Computed values

Q: What does hybrid DFT (HSE06) give for a neutral F interstitial defect (F(i)) in CrMn3S6 (R-3) (30-atom host supercell, chemical potentials taken from the elemental phases) (remark: doubtful: it includes the strain energy of another functional's geometry)?
A: The defect formation energy is 0.64 eV.

Task: estimate the r2SCAN+rVV10 result for a neutral vacant Ni site (Va(Ni)) (site 2 of 3) in Ni3Cu (I4/mmm) (32-atom host supercell, Ni-rich regime) (remark: doubtful: it includes the strain energy of another functional's geometry).
Answer: defect formation energy 1.55 eV

Task: estimate the DFT (r2SCAN) result for a neutral Te interstitial in Sc2TeSe (R-3m) (28-atom cell, from the pure elements).
Answer: defect formation energy 3.82 eV

Q: What does DFT (PBEsol) give for a neutral Co vacancy (next to 12 Ni) in Co3Ni7 (C2/m) (30-atom cell, Ni-rich)?
A: The defect formation energy is 1.49 eV.

Q: What does DFT (r2SCAN) give for a neutral vacant C site (Va(C)) in Hf3SiC (Cmcm) (30-atom host supercell, chemical potentials taken from the elemental phases)?
A: The defect formation energy is 2.64 eV.

Task: estimate the optB86b-vdW result for a neutral Sc-on-Pt antisite defect (Sc(Pt)) in BaSc2Pt2 (I4/mmm) (25-atom host supercell, chemical potentials taken from the elemental phases) (remark: doubtful: it includes the strain energy of another functional's geometry).
Answer: defect formation energy 3.73 eV

Q: What does hybrid DFT (HSE06) give for a neutral vacant Al site (Va(Al)) (site 1 of 2) in LaFeAl2O6 (R3) (40-atom host supercell, chemical potentials taken from the elemental phases) (remark: not the ground state; doubtful: it includes the strain energy of another functional's geometry)?
A: The defect formation energy is 11.94 eV.

Task: estimate the N12 result for a neutral vacant O site (Va(O)) (site 1 of 3) in BaSrSiO4 (P21/m) (28-atom host supercell, chemical potentials taken from the elemental phases) (remark: doubtful: it includes the strain energy of another functional's geometry).
Answer: defect formation energy 5.86 eV

Q: What does PET-OMat-S (machine-learned potential) give for a neutral Ca vacancy (5-fold site) in Ca4AuAg2 (R-3m) (28-atom cell, from the pure elements)?
A: The defect formation energy is 1.25 eV.

Task: estimate the DFT (PBEsol) result for a neutral vacant Y site (Va(Y)) in BaYCuNiO5 (P4mm) (36-atom host supercell, chemical potentials taken from the elemental phases).
Answer: defect formation energy 10.51 eV

Q: What does hybrid DFT (HSE06) give for a neutral vacant S site (Va(S)) (site 3 of 3) in TiSn3S4Te4 (Cm) (24-atom host supercell, chemical potentials taken from the elemental phases) (remark: doubtful: it includes the strain energy of another functional's geometry)?
A: The defect formation energy is 0.03 eV.

Task: estimate the TM result for a neutral Mg vacancy (site 1 of 3) in Mg3TiRh4 (P4/mmm) (32-atom cell, from the pure elements) (remark: doubtful: it includes the strain energy of another functional's geometry).
Answer: defect formation energy 3.72 eV

Task: estimate the AM05 result for a neutral Pt vacancy (3-fold site) in Ca3Pt4Si2 (C2/m) (27-atom cell, from the pure elements) (remark: doubtful: it includes the strain energy of another functional's geometry).
Answer: defect formation energy 2.28 eV

Task: estimate the DFT (PBEsol) result for a neutral Na interstitial in Na2ZrF6 (P-31m) (27-atom cell, from the pure elements).
Answer: defect formation energy 1.13 eV

Q: What does DFT (PBEsol) give for a neutral Zr-on-vanadium antisite defect (Zr(V)) (next to 8 Si, 2 Ti and 2 V) in ZrTi3V2Si6 (Pm) (24-atom host supercell, chemical potentials taken from the elemental phases)?
A: The defect formation energy is 0.25 eV.

Q: What does vdW-DF-cx give for a neutral vacant Se site (Va(Se)) (site 7 of 10) in Zr2TiSn2Se10 (P3m1) (45-atom host supercell, chemical potentials taken from the elemental phases) (remark: doubtful: it includes the strain energy of another functional's geometry)?
A: The defect formation energy is 1.28 eV.

Task: estimate the BLYP result for a neutral Bi-on-Ti antisite in CuTi2Bi3 (P-4m2) (24-atom cell, from the pure elements) (remark: doubtful: it includes the strain energy of another functional's geometry).
Answer: defect formation energy 2.35 eV

Q: What does DFT (r2SCAN) give for a neutral Bi vacancy in Cs2Lu2Bi2S (I4/mmm) (35-atom cell, from the pure elements)?
A: The defect formation energy is 2.57 eV.

Task: estimate the DFT (r2SCAN) result for a neutral Ta-on-Nb antisite (site 2 of 4) in Ta3Nb5P8 (Amm2) (32-atom cell, from the pure elements).
Answer: defect formation energy 0.16 eV

Task: estimate the hybrid DFT (HSE06) result for a neutral vacant Ga site (Va(Ga)) in Mg7In2Ga (P3m1) (70-atom host supercell, chemical potentials taken from the elemental phases) (remark: doubtful: it includes the strain energy of another functional's geometry).
Answer: defect formation energy 1.00 eV

Q: What does rVV10 give for a neutral vacant O site (Va(O)) (site 4 of 4) in CaSb2O4 (C2/m) (28-atom host supercell, chemical potentials taken from the elemental phases)?
A: The defect formation energy is 3.87 eV.

Q: What does DFT (PBEsol) give for a neutral Bi self-interstitial (Bi(i)) in Ca8AuBi5 (I-4) (28-atom host supercell, chemical potentials taken from the elemental phases)?
A: The defect formation energy is -0.39 eV.

Q: What does PET-OMat-S (machine-learned potential) give for a neutral Hf-on-Pt antisite defect (Hf(Pt)) in HfPtPd2 (P4/mmm) (32-atom host supercell, chemical potentials taken from the elemental phases)?
A: The defect formation energy is 2.56 eV.

Q: What does DFT (r2SCAN) give for a neutral vacant Li site (Va(Li)) in LiCuIn2S4 (I-4) (40-atom host supercell, chemical potentials taken from the elemental phases)?
A: The defect formation energy is 3.17 eV.

Task: estimate the DFT (PBEsol) result for a neutral vacant Rb site (Va(Rb)) in Rb2ZnPo2 (Ibam) (30-atom host supercell, chemical potentials taken from the elemental phases).
Answer: defect formation energy 2.65 eV

Q: What does PET-OMat-S+D3(BJ) (machine-learned potential) give for a neutral Te vacancy in Hf3S5Te (P31m) (54-atom cell, from the pure elements)?
A: The defect formation energy is 2.30 eV.

Task: estimate the SevenNet-l3i5 (machine-learned potential) result for a neutral vacant Pd site (Va(Pd)) (site 3 of 4) in MgTi2Pd9 (P4/mmm) (48-atom host supercell, chemical potentials taken from the elemental phases).
Answer: defect formation energy 1.61 eV

Q: What does DFT (PBEsol) give for a neutral Cu interstitial in AgCu8Se6 (R-3) (30-atom cell, from the pure elements)?
A: The defect formation energy is 0.27 eV.

Task: estimate the DFT (r2SCAN) result for a neutral Au-on-Sc antisite defect (Au(Sc)) in Sc2AuAl3 (R-3m) (24-atom host supercell, chemical potentials taken from the elemental phases).
Answer: defect formation energy 1.29 eV

Task: estimate the r2SCAN+D3(BJ)-ATM result for a neutral Y vacancy in YZrMo4 (F-43m) (24-atom cell, from the pure elements).
Answer: defect formation energy 5.07 eV

Q: What does DFT (PBEsol) give for a neutral Mn-on-Co antisite (next to 6 Fe and 2 Mn) in MnFe5Co6 (Immm) (24-atom cell, from the pure elements)?
A: The defect formation energy is 0.57 eV.

Q: What does DFT (PBEsol) give for a neutral S vacancy in CsFeS2O8 (P-3) (36-atom cell, from the pure elements) (remark: not the ground state)?
A: The defect formation energy is 8.11 eV.